Rh4GaAl3 (#123) by PBEsol => bulk modulus K 214 GPa
HfZr3Zn2 (#99) by HSE06 => bulk modulus K 106 GPa
L12 TiAl3 (Pm-3m) by PBEsol => bulk modulus K 112 GPa [experiment: TiAl3 (tI8, I4/mmm): bulk modulus 105.6 GPa (polycrystal, average of single-crystal constants)]
InGaAl2Sb2As2 (#8) by MACE-MPA-0 (machine-learned potential) => bulk modulus K 51 GPa
Hf3Mo (Immm) by HSE06 => bulk modulus K 127 GPa
GaInAl2O6 (P-3m1) by PBEsol => bulk modulus K 204 GPa
HfNb3Zn4 (#139) by HSE06 => bulk modulus K 139 GPa
Mg4AuTl (#97) by HSE06 => bulk modulus K 47 GPa
Sc4AuIn3 (#123) by PBEsol => bulk modulus K 82 GPa
Sc2HfAlC (#123) by PBEsol => bulk modulus K 123 GPa
BaSr3Mg4 (#229) by HSEsol => bulk modulus K 20 GPa
CaMgSc4In6 (#12) by PBEsol => bulk modulus K 61 GPa